First-principles data

crystal	symmetry	case	method	remark	result	experiment
Sn$_3$Mg$_6$Sr$_2$(10-10) surface	P-62m	14.9 Å thick film	r2SCAN meta-GGA	-	γ$_{surf}$ 0.63 J/m^2	-
CoTi(001) surface	Cmcm	7.9 Å thick film	r²SCAN+rVV10	-	DOS near E$_F$ (about ±0.2 eV) 0.803 states/eV per atom	-
hexagonal GaYO$_3$	P6$_3$cm	substitutional beryllium on the gallium site (Be$_{Ga}$), 1/6 substitution	DD-RSH-CAM	doubtful	theoretical widest DOS gap near the Fermi level E$_F$ 4.251 eV	-
Nb$_2$CaSrO$_6$(100) surface	I-42m	5.6 Å thick film	HSE06 hybrid DFT	-	theoretical energy band gap 0.00 eV	-
Rh$_5$CrV$_2$	Amm2	-	r2SCAN meta-GGA	not the ground state	average distance from V to its 12 nearest neighbors 2.668 Å	-
MgO	Fm-3m	Pd substituting for Mg, 1 in 27	r2SCAN meta-GGA	doubtful	theoretical widest DOS gap near the Fermi level E$_F$ 1.871 eV	undoped MgO (rocksalt, Fm-3m): band gap = 7.77 eV (300 K)
Ga$_4$CuRh$_3$Sr$_2$	P-4m2	neutral rhodium on the gallium site (Rh$_{Ga}$) (site 3 of 3), 30-atom supercell, elemental reference states	r2SCAN meta-GGA	-	E$_f$ 1.39 eV	-
CdPb$_2$SeTe$_2$	C2/m	neutral vacancy on the cadmium sublattice (V$_{Cd}$) (next to 6 Te), 36-atom supercell, elemental reference states	GGA-PBEsol	-	E$_f$ 1.40 eV	-
Mn2As	F-43m	(110) surface, 7.7 Å film	DFT-LDA	doubtful: it includes the strain energy of another functional's geometry	γ$_{surf}$ 2.22 J/m^2	-
BaSc2O4	I41/amd	-	LC-ωPBE	-	theoretical widest DOS gap near the Fermi level E$_F$ 10.31 eV; theoretical ε(lowest unoccupied) − ε(highest occupied) 10.31 eV	-
AlGa$_2$InAs$_4$	C2/m	neutral copper interstitial defect (Cu$_{i}$), 32-atom simulation cell	BEEF-vdW	-	DOS near E$_F$ (about ±0.4 eV) 0.335 states/eV per atom	-
strontium metatantalate (SrTa$_2$O$_6$)	-	film, in (010) orientation,, thickness t ≈ 8 Å (ordered-cell indices), Sb substitution at the outermost Ta sites	DFT-LDA	-	IP 6.92 eV	-
Ga$_3$K	F222	substitutional silicon on the gallium site (Si$_{Ga}$) (5-fold site), 1/18 substitution	r2SCAN meta-GGA	-	substitutional energy 0.77 eV	-
Sc2Pd8Te	P4/mmm	Y substituting for Sc, 1 in 6	r²SCAN+SOC	doubtful: it includes the strain energy of another functional's geometry	substitutional energy 0.08 eV	-
CoNbP(010) surface	Pnma	7.1 Å thick film	r2SCAN meta-GGA	-	IP 4.38 eV	-
cerium antimonide (CeSb)	Fm-3m	(001) surface plane, 12.5 Å thick film	PBEsol+SOC	-	net spin moment 0.37 μB/atom	-
TlAgLi$_2$Cl$_6$	R3	substitutional tin on the thallium site (Sn$_{Tl}$), 1/4 substitution	HSE06 hybrid DFT	doubtful: a missing or small moment may come from starting with too little spin, or none	theoretical widest DOS gap near the Fermi level E$_F$ 2.430 eV; theoretical ε(lowest unoccupied) − ε(highest occupied) 0.000 eV	-
Cu4Zn2Sn2TeS5Se2	P1	middle pair	r²SCAN+D3(BJ)-ATM	-	theoretical widest DOS gap near the Fermi level E$_F$ 0.230 eV; theoretical ε(lowest unoccupied) − ε(highest occupied) 0.230 eV	-
In$_2$Pd(100) surface	Fddd	8.2 Å thick film	vdW-DF3-opt2	-	DOS near E$_F$ (about ±0.2 eV) 0.416 states/eV per atom	-
AlMn$_2$W(110) surface	Fm-3m	4.1 Å thick film	DFT-LDA	doubtful: it includes the strain energy of another functional's geometry	γ$_{surf}$ 3.19 J/m^2	-
BiAg$_2$NaBr$_6$	R3	substitutional platinum on the sodium site (Pt$_{Na}$), 1/4 substitution	r²SCAN+D3(BJ)-ATM	-	largest atomic spin magnetic moment 0.681 μB	-
HfPo	P6$_3$/mmc	-	HSEsol	-	theoretical energy band gap 0.00 eV	-
CoTaSi	Pnma	neutral cobalt on the silicon site (Co$_{Si}$), 24-atom supercell, elemental reference states	PET-OMat-S (machine-learned potential)	-	E$_f$ 1.89 eV	-
MgYNi2Ga2	P-3m1	-	GGA-PBEsol	-	lowest q = 0 optical phonon frequency ν$_{opt}$ (minus sign if imaginary) 85.68 cm^-1	-
Ag2CuInS4	I-4	(100) surface, 14.0 Å film	r2SCAN meta-GGA	-	γ$_{surf}$ 0.43 J/m^2	-
NbTaAl$_2$O$_8$	Cm	neutral vacancy on the oxygen sublattice (V$_{O}$) (site 7 of 8), 36-atom supercell, elemental reference states	r2SCAN meta-GGA	-	E$_f$ 7.00 eV	-
manganese gallate (MnGa$_2$O$_4$)	I-4	substitutional lead on the gallium site (Pb$_{Ga}$) (site 2 of 2), 1/10 substitution	HSE06 hybrid DFT	doubtful: it includes the strain energy of another functional's geometry	substitutional energy 4.25 eV	-
Al5PSb4	R3m	(11-20) surface, 8.5 Å film	r2SCAN meta-GGA	-	IP 5.24 eV	-
Ba2AuO2I	R-3m	-	BEEF-vdW	-	C33 58.45 GPa; C44 11.03 GPa; VRH Poisson's ratio 0.333; polycrystalline P-wave velocity 3.016 km s⁻¹; polycrystalline transverse sound velocity 1.510 km s⁻¹; Debye temperature from elastic wave velocities 162.1 K	-
SrOs2O6	P-31m	(10-11) surface, 10.2 Å film	GGA-PBEsol	-	work function Φ 4.27 eV	-
Co$_4$SrGe$_6$	-	film, in (001) orientation,, thickness t ≈ 8 Å (ordered-cell indices), Si substitution at the outermost Ge sites	vdW-DF-C09	-	electron affinity (EA) 4.05 eV	-
Mn$_4$YSi$_2$	Cmmm	-	r2SCAN meta-GGA	-	lattice parameter along the a axis 3.863 Å; lattice constant b 12.91 Å; unit-cell edge length c 3.840 Å; volumetric mass density 6.327 g cm⁻³; average nearest-neighbor distance ⟨d$_{NN}$⟩ 2.412 Å; minimum distance between any two atoms 2.295 Å	-